DFT results

LAK ΔSCF on r²SCAN geometries gives an O atom (bonded to 3 Hf at 2.04 to 2.14 Å; 4.7 Å into the monoclinic HfO2(001) from the electrode's outer plane) in a stack of m-phase HfO$_2$(001) contacted on both sides by TaC(001) (remark: atoms' shifts narrowly missed their lab check; one small model of the interface; the oxide's binding energies are probably too high) an O 1s CEBE (zero at E$_F$, scale calibrated to one measured line) of 531.53 eV.
r²SCAN+rVV10 predicts that the reaction O-SiH(NMe2)2* → O-SiH2(NMe2)* + MeN=CH2 (β-hydride elimination; following O-H* + SiH(NMe2)3 → O-SiH(NMe2)2* + HNMe2; the grafted Si is bonded to one O of the surface) on amorphous SiO$_2$ with 4.1 OH groups per square nanometer (surface cell area 1.45 nm²) (remark: one patch of a glass that a learned potential made) has a d(Si–H) at the TS (bond formed) of 1.78 Å, a d(C–H) at the TS (bond cleaved) of 1.24 Å, a d(Si–N) at the TS (bond cleaved) of 2.38 Å and a lower bound on the imaginary vibrational wavenumber of the transition state of 318 1/cm.
B2GP-PLYP-D3(BJ)//ωB97X-D3(BJ) predicts that the gas-phase dissociative electron attachment e⁻ + Nb(NMe2)2 → Nb(NMe2) + NMe2⁻ (remark: not checked against measurements) has a thermodynamic threshold energy at 0 K of 3.24 eV.
LDA gives wurtzite Al$_{0.75}$Sc$_{0.25}$N alloyed with Zn and Si at 8.33% and 8.33% of the cation sites, respectively (stress-free, single Al$_{28}$Sc$_{12}$Si$_4$Zn$_4$N$_{48}$ special quasirandom structure, collective polarization reversal through the hexagonal-BN-like intermediate) (remark: the same calculation in r2SCAN+rVV10 missed its lab check; real films switch at far lower fields) an E$_c$ (intrinsic, max. path slope, forward) of 15.1 MV/cm and an intrinsic switching field from the maximum slope of the energy path, backward of 15.2 MV/cm.
rev-vdW-DF2 gives the bond scission of adsorbed SiH$_3$Cl that gives SiH$_3$* and Cl* on molybdenum (110) (remark: not checked against measurements) a ΔE of reaction with adsorbates at infinite separation of -0.99 eV.
HSE06 on r²SCAN geometries predicts that an O atom (bonded to 1 In, 1 Ga and 2 Zn; 2.96 Å from the defect) at an O vacancy holding one H (charge +1; as H on metal; the missing O was bonded to 2 In, 1 Ga and 1 Zn; nearest metals Ga at 1.6 Å, Zn at 2.0 Å, In at 2.2 Å, In at 2.6 Å and Zn at 3.3 Å) in amorphous InGaZnO$_4$ generated with a cooling rate of 3 K/ps (remark: such values missed their lab check; a learned potential made the glass) has a NQCC C_Q for ¹⁷O of 2.16 MHz.
RPBE on r²SCAN geometries predicts that Ru substituting for Ir at the unstable stacking fault for 1/6[11-2] slip on (111) in Ir (iridium) (Fm-3m, #225) (remark: not checked against measurements) has a segregation energy at the site closest to the fault plane (negative = bound) of 0.055 eV and an E$_{seg}$ at the most stable site near the fault, negative for binding of -0.035 eV.
rev-vdW-DF2 gives the (CH$_3$)$_3$CN adlayer on the N-terminated ε-TaN(10-11) surface (1.12 nm² surface supercell) a Φ(θ = 0.9 nm⁻²) of 3.80 eV, an average net Bader charge on each adsorbate at 0.9 nm^-2 of -1.03 e, a Φ(θ = 1.8 nm⁻²) of 3.64 eV, an average net Bader charge on each adsorbate at 1.8 nm^-2 of -0.98 e, a Φ(θ = 2.7 nm⁻²) of 3.42 eV and an average net Bader charge on each adsorbate at 2.7 nm^-2 of -0.99 e.